Computed values

crystal  space group  system  functional  remark  result
the aqueous oxidation of the Ge-Si bond of Ge(SiH3)F2-SiH3 (a cluster model of SiGe) by HO2⁻  -  3 further explicit waters, etchant at 1 mol/L, multistep oxidation  LC-ωPBE-D3(BJ)/SMD//B3LYP-D4  this method missed its lab check; the change with temperature is unreliable; ωB97M-V's barriers for Ge and SiGe are far above those from measured etch rates  lg(k/s⁻¹) per bond from Eyring theory at 80 °C and c(etchant) = 1 mol/L 1.3
gas-phase oxidative addition of H$_{2}$ to IrH(CO)$_{3}$ to form IrH$_{3}$(CO)$_{3}$  -  -  ωB97M-V//ωB97X-D3(BJ)  this method missed its lab check on activation energies  enthalpy of the singlet transition state relative to the separated reactants at 298 K 2.1 kJ mol⁻¹
tetragonal NbAs  I4$_{1}$md  freestanding 1.18-nm-thick (001)-oriented thin film, 8 atomic layers thick, inequivalent surfaces, Nb termination on top  PBEsol on rescaled r2SCAN geometries  -  density of states at the Fermi level 0.630 states/(eV atom)
Br substituting for S in free-standing monolayer 1T-PtS$_{2}$  -  -  DFT-HSE06  -  maximum stable charge state 1 e; lowest stable charge state -1 e
bare copper (100) facet  -  etch step HF(g) → F (on 2 Cu) + H (on 2 Cu) (HF breaking its H-F bond), surface unit cell of 1.01 nm²  rev-vdW-DF2//r2SCAN+rVV10  not checked against measurements  ΔE$_{ads}$ before reaction (negative if bound) -0.15 eV; ΔE$_{rxn}$ (separated reactants → product) -0.35 eV
clean (110)-oriented RuAl surface  -  surface Al atom (bonded to 6 Ru and 3 Al, and to Cl of the adsorbate; level with the adsorbate-free surface's top heavy atom) beside reacted AlCl3 (split into AlCl2 (on Ru) and Cl (on Al and Ru)), adsorbed at an areal density of 1.00/nm²  r2SCAN ΔSCF on r2SCAN+rVV10 geometries  its lab check passed, but had no case like this; its calibration, in a metal, may not carry over; other products may be lower  BE(Al 2p3/2) relative to the Fermi edge with single-line experimental calibration 72.47 eV
amorphous InGaZnO$_{4}$ with an areal OH density of 6.9 groups/nm²  -  reaction O-H* + O-AlEt2* → (O)2AlEt* + C2H6 (later ligand exchange; following O-H* + AlEt3 → O-AlEt2* + C2H6; the grafted Al is bonded to one O and one OH of the surface), surface cell area 1.16 nm²  r2SCAN+rVV10  this method missed its lab check on barriers; one patch of a glass that a learned potential made; other bonds change too; the products lie above the transition state; the saddle covers only part of the step  forward barrier from the beginning of the reaction path 0.96 eV; max(E$_{j}$ − E$_{i}$) over all states i and later states j of the reaction path, including the desorbed state 1.18 eV
Si(111), with one Cl on each top Si atom  -  -  r2SCAN+rVV10  a thin slab's edges, which may be those of its other face  energy of the top of the valence band relative to the vacuum level -5.92 eV; conduction-band minimum (CBM) referenced to vacuum -4.73 eV
gas-phase dissociative ionization e⁻ + TiCl2(NEtMe) → TiCl(NEtMe) + Cl⁺ + 2 e⁻  -  -  ωB97M-V//ωB97X-D3(BJ)  not checked against measurements  thermochemical onset at 0 K 17.79 eV
cubic Sr$_{3}$Ir$_{4}$Sn$_{4}$  I-43m  r2SCAN lattice parameters and atomic positions  r2SCAN + Boltzmann transport with a constant relaxation time  this method missed its lab check on Hall coefficients for a constant mean free path; the mean Hall coefficient's sign depends on the scattering that is assumed  ordinary Hall coefficient for ω$_{cτ}$ ≪ 1 at 295 K (R$_{H}$ < 0 for electrons) -15.4 ×10⁻¹⁰ m³/C
gas-phase dissociation SiMe3(SH) → SiMe2(SH) + CH3  -  -  PBE0-D3(BJ)//ωB97X-D3(BJ)  not checked against measurements  BDE(0 K) 3.72 eV
layered hexagonal ZnO constrained to remain unbuckled with Mg/(total cations) = 50% and the dopants filling entire cation rows along the c direction  -  no external stress, supercell composition Zn$_{24}$Mg$_{24}$O$_{48}$  DFT (LDA)  not checked against measurements  unit-cell parameter a 3.427 angstrom; cell parameter c 4.233 angstrom
N$_{2}$(ads) on (Co,Si)-terminated CoSi(100) (Si precoverage = 15.4 atoms/nm²)  -  1.17 nm² surface supercell  optB88-vdW//rev-vdW-DF2  the same calculation in rev-vdW-DF2 missed its lab check on clean surfaces  adsorption energy E$_{ads}$ (negative = bound) -0.17 eV
gas-phase dissociative ionization e⁻ + Ta(NtBu)(NMe2)3 → Ta(NtBu)(NMe2)2 + NMe2⁺ + 2 e⁻  -  -  r2SCAN-D4//ωB97X-D3(BJ)  not checked against measurements; a ground state's spin is unsure; the ion is taken intact, though it has a lower isomer  thermochemical onset at 0 K 12.36 eV
alpha-quartz SiO$_{2}$  -  B substituting for Si paired with the H interstitial (B$_{\mathrm{Si}}$–H$_{\mathrm{i}}$), charge 0, C1 symmetry, local vibrational mode: the highest of 7, mainly a stretch of O-H  PBEsol at r2SCAN's lattice  -  harmonic vibrational wavenumber 3543 cm^-1
gas-phase reaction Nb(NH2)5 → Nb(NH2)4 + NH2  -  -  PBE0-D3(BJ)  not checked against measurements  BDE_298 261.8 kJ mol⁻¹; entropy of reaction, ΔS$_{rxn}$ (T = 298 K, P = 1 bar) 164 J/(mol K)
monoclinic ZrO$_{2}$  P2$_{1}$/c  La substituting for Zr (La$_{\mathrm{Zr}}$), spin-3/2 center with charge +2 and roughly C1 symmetry  r2SCAN on HSE06 geometries  a lower, rearranged state exists  summed spin population Σρ(La) 0.04 electrons; summed spin population Σρ(O) 3.08 electrons; summed spin population Σρ(Zr) -0.12 electrons
isolated neutral Na–Se diatomic system  -  putative electronic ground state  scalar-relativistic r2SCAN  -  splitting between the two lowest-energy electron configurations found (R = 0.25 Å) 0.99 eV; splitting between the two lowest-energy electron configurations found (R = 1.8 Å) 0.59 eV; splitting between the two lowest-energy electron configurations found (R = 2 Å) 0.03 eV; splitting between the two lowest-energy electron configurations found (R = 2.2 Å) 0.30 eV
an SnS-type monolayer of SnSe  -  at -1% biaxial strain, in a form with no polar shift, on the polar form's lattice  DFT (LDA)  not checked against measurements; it has no polar well  energy measured from that of the polar phase 0.00 meV per 4-atom cell
SiHF(a) → SiF(a) + H(a) on Ti$_{5}$Si$_{3}$(0001)-Si/Ti  -  -  optB88-vdW//rev-vdW-DF2  the same calculation in rev-vdW-DF2 missed its lab check; the program warned about an electronic state; the barrier may be too low, as DFT didn't follow the whole path  activation energy (E$_{a}$) relative to the adsorbed reactant state 0.77 eV
a-Al$_{2}$O$_{3}$ slab with 7.2 surface OH per nm²  -  reaction [C3H7O]* + MoCl5 → Cl* + [C3H7O]MoCl4 at a full inhibitor layer of isopropanol (bound by iPrOH + OH* → C3H7O* + H2O; 3.6 per nm²), less one molecule per cell,, 1.11 nm² surface unit cell  rev-vdW-DF2//r2SCAN+rVV10  not checked against measurements; one patch of a glass that a learned potential made; the slab has a lower form  adsorbed-product state energy with respect to the isolated reactants -1.31 eV; ΔE$_{rxn}$ (separated reactants → separated products) -0.55 eV
V_O + 2 H near the a-HfO$_{2}$/a-SiO$_{2}$ interface  -  distance from interface 1 into the amorphous HfO$_{2}$: 0.3 Å  HISS  one site in one model; shallow levels aren't counted; the passivant doesn't stay bonded at the defect; a nearby site is lower; a lower state of another sort isn't counted  thermodynamically stable charge state with E$_{F}$ at the valence band maximum of amorphous HfO$_{2}$ 4 e; q(E$_{F}$ = E$_{CBM}$), a-HfO$_{2}$ -2 e
gas-phase dissociative ionization e⁻ + Ru(EtCp)Et(CO) → Ru(EtCp)(CO)⁺ + C2H5 + 2 e⁻  -  -  PBE0-D3(BJ)//ωB97X-D3(BJ)  not checked against measurements  thermochemical onset at 0 K 9.19 eV
aqueous cleavage of the Si-N bond of Si(OSi(OH)3)(OH)2-NHSiH3 (a cluster model of nitride with silica on it) by F⁻  -  with 3 extra explicit water molecules and 1 M etchant, via an associative route  ωB97M-V/C-PCM//B3LYP-D4  this method missed its lab check  G$_{rel}$ of the reactant complex (RC) at 25 °C, with the infinitely separated reactants set to zero -9.5 kJ mol⁻¹; first transition-state free energy referenced to the reactants at infinite separation (silicon–fluorine bond formation, 25 °C) 20.3 kJ mol⁻¹; Gibbs free energy at 25 °C of adduct intermediate Int1 referenced to the infinitely separated reactants 3.8 kJ mol⁻¹; Gibbs free energy change from the isolated reactants to the second transition state (involving 2 H transfers) at 25 °C 50.4 kJ mol⁻¹; Gibbs free energy of the second intermediate (adduct) relative to the separated reactants at 25 °C 24.0 kJ mol⁻¹; free energy at 25 °C of the third activated complex (cleavage of the Si-N bond) with the separated reactants taken as zero 27.0 kJ mol⁻¹
gas-phase dissociation SnMe3(CH2Ph) → SnMe2(CH2Ph) + CH3  -  -  ωB97M-V//ωB97X-D3(BJ)  not checked against measurements  BDE(0 K) 2.95 eV
the gas-phase reaction Ge(NMe2)(OiPr)3 → Ge(OiPr)3 + NMe2  -  -  ωB97M(2)//PBE0-D3(BJ)  not checked against measurements  BDE_298 328.9 kJ mol⁻¹
one Sr atom on free-standing monolayer 1H-WS2 with two S vacancies, one in each face and as close as they can be  -  where it lands  r2SCAN+rVV10  this method missed its lab check  out-of-plane distance from the centre plane of the sheet 2.81 angstrom
isolated neutral N–Ba diatomic system  -  lowest state identified, atoms colliding head-on, vs. initial relative kinetic energy  scalar-relativistic Hartree-Fock  not checked against measurements  r$_{min}$(E = 3000 eV) 0.2968 angstrom
zinc-blende GeSi  -  Fe substituting for Ge (Fe$_{\mathrm{Ge}}$), ordered model, charge q = 0, n$_{def}$ = 1×10²⁰ cm⁻³  PBEsol (partly with r2SCAN force constants) + T-matrix and Boltzmann transport  the same calculation in r2SCAN missed its lab check; from a small supercell, whose images affect the defect strongly; the real, disordered material conducts heat much less well  lattice thermal conductivity κ$_{L}$ at 300 K for a boundary mean free path of 20 nm 8.03 W/m-K; lattice thermal conductivity κ$_{L}$ at 300 K for a boundary mean free path of 100 nm 18.1 W/m-K; lattice thermal conductivity κ$_{L}$ at 300 K for a boundary mean free path of 1000 nm 37.1 W/m-K
breaking in water of the tantalum–oxygen bond of TaO(OH)$_{2}$-OTaO(OH)$_{2}$, a cluster mimicking Ta$_{2}$O$_{5}$, by NH$_{2}$OH binding through its own oxygen  -  plus 3 explicit H2O, etchant conc. 1 M, route beginning with attachment of the incoming group to the metal  B3LYP-D4/C-PCM  this method missed its lab check; the metal has fewer neighbors than in many solids, so may react far more easily than its film; the metal may hold too few waters; ωB97M-V's barriers on metals are below measured ones; forms with a further bridge, which can be much lower, were left out  rise in G at 25 °C evaluated between the same two points as the ωB97M-V barrier 46.5 kJ mol⁻¹
antipolar orthorhombic (Pbca) Hf0.5Zr0.5O2 with Mg on 3.12% of the cation sites and compensating vacancies on 1.56% of the O sites  -  clamped to the polar phase's (111) plane at +2% biaxial strain, in its own lowest orientation, one quasi-random Zr16Hf15MgO63 cell  DFT-PBEsol  not checked against measurements  min(a$_{pc}$, b$_{pc}$, c$_{pc}$) 5.063 angstrom; median of the three pseudocubic lattice parameters 5.102 angstrom; largest pseudocubic lattice parameter 5.281 angstrom
monoclinic AlI$_{3}$  P2$_{1}$/c  -  rev-vdW-DF2  -  phonon cutoff frequency ν$_{max}$, excluding LO–TO splitting 392 cm^-1; zero-point vibrational energy 0.023 eV per atom; phonon entropy at 298 K per mole of formula units 201.0 J/(mol K)